Simulation summary

r2SCAN+U predicts that PdTiO₂ (space group P-3m1, #164) has a density ρ of 5.82 g/cc, an energy above the convex hull of competing phases of 323 meV atom⁻¹ and a N(EF) of 0.43 per eV per atom. r2SCAN gives MnFe₄ (space group Fmmm, #69) a density ρ of 7.64 g/cc, an energy above the convex hull of competing phases of 86 meV atom⁻¹, a crystal binding energy relative to isolated atoms of 4.29 eV per atom and a N(EF) of 0.78 per eV per atom. When Fe2O3 (hematite, R-3c) is measured, the density is 5.26 g/cm³ (specific gravity). r2SCAN+U predicts that Fe2O3 (space group P1) has a density ρ of 5.01 g/cc and an energy above the convex hull of competing phases of 77 meV atom⁻¹. r2SCAN predicts that V₄Mn₃Ga (space group Im-3m, #229) has a density ρ of 6.57 g/cc, an energy above the convex hull of competing phases of 71 meV atom⁻¹, a crystal binding energy relative to isolated atoms of 4.09 eV per atom and a N(EF) of 0.70 per eV per atom.